DFT results

LaTh2As3 (space group Immm), (103) surface by r²SCAN+rVV10 -> E_surf 0.99 J/m²
Cs₂MnF₄ (space group I4/mmm) by r²SCAN+U -> formation energy per atom -3.00 eV atom⁻¹
Ca5Al2Sb6 (space group Pbam), (041) surface by the study of adsorption in HSE06 (starting from r²SCAN+rVV10's structures) -> ΔE_H* (HSE06) -0.51 eV
CuMgInTe₃ (space group I-42d) by r²SCAN+rVV10 -> computed band gap Eg 0.94 eV
Mg₃Cr₈SbF₄₈ (space group P-1) by r²SCAN+U+rVV10 -> formation energy per atom -2.59 eV atom⁻¹
(100) CaPtSi₃ surface (space group I4mm) by DFT (r2SCAN) -> H adsorption energy (r2SCAN) -0.279 eV, r²SCAN adsorption energy of CO -1.00 eV, E_ads(H) − E_ads(CO) (r²SCAN) 0.72 eV
Li₂MnTeO₆ (space group R3) by r²SCAN+U -> formation energy per atom -1.75 eV atom⁻¹
CdBeTe2 (space group Pna21), In on Cd's site by r²SCAN+rVV10, against HSE06's band edges -> depth of the donor charge transition level from the CBM 1.08 eV, acceptor ionization energy 1.84 eV, deepest defect level measured from the nearest band edge 1.08 eV
(110) Zn₃BeTe₄ surface (space group P-43m) by r²SCAN+rVV10 -> χ (semilocal DFT) 3.11 eV, ionisation energy I at the semilocal level 5.37 eV
BiCdS₂Cl (space group Pnma) by r²SCAN+rVV10 -> formation energy per atom -0.84 eV atom⁻¹
NiC₄O₄ (space group Pa-3) by hybrid DFT (HSE06) -> computed band gap Eg 5.27 eV
SmPd₂Ge₂ (space group I4/mmm) by DFT (r2SCAN) (remark: 4f levels left out) -> computed band gap Eg 0.00 eV
La₈YCu₇O₂₄ (space group Pm-3m) by r²SCAN+U -> net spin moment 0.04 μB/atom
Ho₂Mo₂C₃ (space group C2/m) by DFT (r2SCAN) -> formation energy per atom -0.48 eV atom⁻¹
Ta₄N₅ (space group I4/m) by r²SCAN+rVV10 -> V/N 11.1 Å3/atom
MgAg6Al3 (space group P21/m) by DFT (r2SCAN) -> crystallographic density Dx 7.48 g/cm³, formation energy ΔEcp relative to the most competing phases 19 meV atom⁻¹, atomisation energy per atom 3.05 eV atom⁻¹, electronic DOS g(EF) 0.26 per eV per atom
spinel ZnGa₂O₄ (space group Fd-3m) by QSGW -> minimum direct band gap (QSGW) 6.66 eV
(110) Nd₃SbO₇ surface (space group Cmcm) by DFT (r2SCAN) -> E_surf 1.20 J/m²
(02-21) TiNi₁₅Si₂₄ surface (space group P3m1), nonmagnetic calculation by DFT (r2SCAN) -> E_surf 1.62 J/m²
NbON (space group I41md), neutral Nb vacancy, Nb-rich by DFT (r2SCAN) -> formation enthalpy 6.68 eV
CuCr2S4 (space group Fd-3m), (311) surface by DFT (r2SCAN) -> E_surf 0.85 J/m²
BaTi₄O₉ (space group Pmmn) by hybrid DFT (HSE06) -> formation energy per atom -3.23 eV atom⁻¹
Sr3Al3N5 (space group P-1), neutral Al vacancy by DFT (r2SCAN) -> vacancy-induced change in total magnetic moment 1 Bohr magnetons
(11-20) Chevrel-phase LaMo₆Se₈ surface by DFT (r2SCAN) -> H adsorption energy (r2SCAN) 0.21 eV, r²SCAN adsorption energy of OH -0.956 eV, E_ads(H) − E_ads(OH) (r²SCAN) 1.17 eV